Computed values

compound & space group & system & theory & remark & work function [eV] \\
\hline
(10$\bar{1}$1) Pd$_3$Sn$_4$ surface & R$\bar{3}$m & film thickness 3.7 Å & r2SCAN & - & 4.33 \\
WCr & - & (001) surface slab, approximately 12 Å thick, with Ta on the outermost W sites & r2SCAN & - & 4.41 \\
Ca3IrAl3Si2 & P-62m & (10-10) surface, 11.8 Å film & rVV10 & - & 3.14 \\
(101) Hf$_5$Fe$_4$Pd surface & P4/mmm & film thickness 6.0 Å & PBEsol & - & 4.00 \\
(110) Sr$_2$Pd$_2$Zn$_3$ surface & C2/m & film thickness 11.4 Å & PBEsol & - & 2.81 \\
(11$\bar{2}$0) MgTi$_5$ surface & P$\bar{6}$m2 & film thickness 4.4 Å & PBEsol & - & 3.41 \\
(11$\bar{2}$0) PtCuAl surface & P$\bar{3}$m1 & film thickness 8.5 Å & rev-vdW-DF2 & - & 5.11 \\
(0001) MgCu$_2$Zn$_4$ surface & R$\bar{3}$m & film thickness 6.2 Å & mBEEF & - & 4.28 \\
MgCo5Ga4 & P4/mmm & (110) surface, 4.1 Å film & HSE06 & doubtful & 4.23 \\
(010) Fe$_2$Pt$_3$Al surface & Cmmm & film thickness 5.8 Å & PBEsol & - & 4.99 \\
ScTi3 & Pmmn & (001) surface, 10.4 Å film & PBEsol & - & 3.44 \\
(0001) Pt$_3$Al$_2$ surface & P6$_3$/mmc & film thickness 6.5 Å & r2SCAN & - & 4.80 \\
(100) BaMg$_2$Si$_2$ surface & I4/mmm & film thickness 11.5 Å & MVS & - & 3.18 \\
(110) MnP-type PtGe surface & - & film thickness 4.7 Å & HSE06 & - & 4.78 \\
(11$\bar{2}$0) AuCu$_2$InSn$_4$ surface & P$\bar{3}$m1 & film thickness 10.8 Å & r2SCAN+SOC & - & 4.41 \\
(110) Y$_5$Ir$_4$In surface & P4/mmm & film thickness 7.1 Å & r2SCAN & - & 3.58 \\